Q: What does DFT (r2SCAN) give for an In atom (bonded to 7 O; to 6 O without the defect; 3.11 Å from the defect) at interstitial H (charge +1; as a hydroxyl; nearest metals Zn at 2.5 Å, In at 2.6 Å, In at 2.6 Å, In at 2.7 Å and Ga at 2.9 Å) in low-density non-crystalline InGaZnO4 (mass density 5.53 g/cm³) (remark: such values missed their lab check, which had only other elements; a learned potential made the glass)?
A: The quadrupole coupling C_Q of ¹¹⁵In is 216 MHz and the field-gradient asymmetry η is 0.66.

Q: What does r2SCAN+rVV10 give for a free-standing (111) slab of polar orthorhombic (Pca21) HfO2 with 5 cation layers (c-axis polarization, 45 Å² cell, 1 H2O added to each surface, 1 H⁺ relocated from the positively poled to the negatively poled surface) (remark: not checked against measurements)?
A: The surface stress along the cell's 7.11 Å edge (positive if tensile) is 4.60 N/m, the surface stress perpendicular to the cell's 7.11 Å edge (positive if tensile) is 2.65 N/m and the magnitude of the shear surface stress along the cell's 7.11 Å edge is 0.06 N/m.

Q: What does rev-vdW-DF2//r2SCAN+rVV10 give for the ligand transfer O* + Hacac → O-H* + acac*, which hands acac to a top Ti atom (originally bonded to 5 O) on bare anatase TiO2(101) surface (cell area 1.55 nm²) (remark: not checked against measurements; a lower path may exist)?
A: The activation barrier (from the adsorbed state) is 0.36 eV, the transition-state energy (relative to the separated reactants) is -0.72 eV, the reverse barrier is 0.47 eV and the overall barrier (largest rise from any state to a later one) is 0.36 eV.

Task: estimate the transition-state theory with Eckart tunneling on ωB97M-V//ωB97X-D3(BJ) result for the gas-phase reaction CH3C(O)OH + cyclo[CH2SiH2CH2SiH2] → CH3SiH2CH2SiH2OC(CH3)O (second reactant: a molecular model of a carbosilane ring of two Si; surface modeled: a low-k organosilicate) (remark: not checked against measurements).
Answer: log10 of the reaction probability per collision (100 °C, high-pressure limit) -19.4, log10 of the reaction probability per collision (200 °C, high-pressure limit) -16.7, log10 of the reaction probability per collision (300 °C, high-pressure limit) -14.8 and log10 of the reaction probability per collision (400 °C, high-pressure limit) -13.5

Task: estimate the CCSD(T)//ωB97X-D3(BJ) result for the gas-phase dissociation PS2 → PS + S (remark: not checked against measurements).
Answer: bond dissociation energy at 0 K 3.07 eV

Q: What does PBEsol + Landauer transport give for interstitial C at the Σ27 35.4° asymmetric GB (1 -4 1)/(-11 -4 5) in fcc Rh (number 41 of 129 candidate sites, most stable first, ranked by a machine-learned force field, solute areal density 1.09 nm⁻²) (remark: the same calculation in r2SCAN missed its lab check on pure metals' clean boundaries)?
A: The specific resistance added to the clean boundary's is 0.024 fΩ m², the specific resistance is 0.480 fΩ m², the mean electron reflection probability (incident from the (1 -4 1) grain) is 53.0 %, the mean electron reflection probability (incident from the (-11 -4 5) grain) is 52.6 % and the Landauer conductance per area is 1.102 ×10¹⁵ S/m².

Q: What does RPBE ΔSCF on r2SCAN+rVV10 geometries give for a Si atom (in Cl2Si; bonded to 2 Cl, and to 4 W of the surface) of reacted Si2Cl6 (split into ClSi (on W), Cl2Si (on W) and 3 × Cl (on W)) on clean W(110) (at a coverage of 0.88/nm²) (remark: not checked against measurements; other products may be lower)?
A: The core-level Si 2p3/2 binding-energy shift (relative to Si bonded to 3 Cl and Si in gaseous Si2Cl6, after adding the adsorbate-free surface's work function) is -4.10 eV.

Task: estimate the ωB97M-V//ωB97X-D3(BJ) result for the gas-phase dissociative ionization e⁻ + Ph → C6H4⁺ (SMILES c1ccccc#1) + H + 2 e⁻ (parent molecule: phenyl radical) (remark: not checked against measurements).
Answer: thermochemical threshold energy at 0 K 12.99 eV

Q: What does transition-state theory on r2SCAN+rVV10 give for the reaction SiCl3* + H* → SiCl2* + HCl(g) (elimination from an adsorbed fragment; the group's Cl leaves with the other site's H, and its Si atom bonds to that site) at the two atoms of one dimer (Ge-SiCl3 and Ge-H) on hydrogen-passivated (2×1) reconstruction of the silicon (001) surface, outside the reaction site (surface supercell of 2.36 nm²) (remark: not checked against measurements)?
A: The log10 of the rate constant of crossing the barrier in s⁻¹ (400 °C) is -7.3, the log10 of the rate constant of crossing the barrier in s⁻¹ (600 °C) is -2.3, the log10 of the rate constant of crossing the barrier in s⁻¹ (800 °C) is 0.8 and the log10 of the rate constant of crossing the barrier in s⁻¹ (1000 °C) is 2.9.

Task: estimate the HSE06 ΔSCF on r2SCAN geometries result for the nearest metal to an H on metal at an O vacancy holding one H (charge +1) in amorphous multicomponent oxide with In, Ga and Zn cations in a mole ratio of 1:4:1 (remark: not checked against measurements; a learned potential made the glass).
Answer: scatter (1σ) of the core-level Ga 2p binding-energy shift (over 5 sites where that is Ga) 0.43 eV

Q: What does PBEsol on HSE06 geometries give for a Mg–As defect pair (Mg_Si–As_Si) in α-quartz silica in P3_221 (charge 0, spin 1/2, about C1 symmetry, nucleus: As with 4 O at 1.62 to 1.70 Å, part of the defect, 4.19 Å from the atom with the most spin) (remark: HSE06, which gave the structure, may spread the hole too far)?
A: The quadrupole coupling eQVzz/h of ⁷⁵As is -80.0 MHz and the net spin on the atom (in its Voronoi cell) is 0.000 electrons.

Q: What does r2SCAN with HSE06 band edges give for substitutional Zn on the Ga site in zinc-blende gallium phosphide in F-43m (chemical potentials referenced to the elemental phases) (remark: not checked against measurements)?
A: The formation energy with Fermi level in mid gap is 0.28 eV and the most stable charge with Fermi level in mid gap is -1 e.

Task: estimate the DFT (PBEsol) result for adsorbed atomic O on the (100) surface of Cu in Fm-3m (unreconstructed, with the step along [011], on the vicinal (9 -1 1) surface with terraces 11.4 Å wide, one O per 7.6 Å of step, with O at the step, bonded to 2 Cu of the step's edge and 1 Cu of the step's foot) (remark: not checked against measurements; on a coarse k-mesh; may be a saddle).
Answer: energy above its best site at the step 0.38 eV

Task: estimate the r2SCAN-D4//ωB97X-D3(BJ) result for a reaction intermediate of Ga(C2H5)3 + Al(CH3)3 → Ga(C2H5)2(CH3) + Al(C2H5)(CH3)2 (ligand exchange, gas phase) (spin singlet, original and newly formed bonds coexisting) (remark: not checked against measurements).
Answer: enthalpy at 298 K relative to the separated reactants -69.8 kJ/mol

Task: estimate the r2SCAN+rVV10 result for a tetragonal P4mm PbTiO3(001) ferroelectric capacitor with Pt(001) electrodes under short-circuit boundary conditions (17 cation planes thick, ending in PbO, fcc Pt strained to fit the film, abrupt single-domain model, with La in place of all the outermost cations at its top interface, polarized toward the top interface, planes counted from the interface that the polarization points away from) (remark: not checked against measurements).
Answer: density of states at the Fermi level in cation plane 7 1.1e-05 per eV per cation, density of states at the Fermi level in cation plane 8 2e-05 per eV per cation, density of states at the Fermi level in cation plane 9 1.6e-05 per eV per cation, density of states at the Fermi level in cation plane 10 4.6e-05 per eV per cation, density of states at the Fermi level in cation plane 11 0.00014 per eV per cation and density of states at the Fermi level in cation plane 12 0.0062 per eV per cation

Q: What does rev-vdW-DF2 give for BiI3-type vanadium triiodide (remark: open d shells are described poorly without a U)?
A: The highest phonon frequency, without LO-TO splitting is 212 cm-1, the zero-point energy is 0.019 eV/atom and the vibrational entropy at 298 K per mole of formula units is 185.8 J/(mol K).